Calculated properties

Task: estimate the PET-MAD-S 1.6 (machine-learned potential) result for Hf₃MoN₃ (R3m).
Answer: formation energy -1.14 eV per atom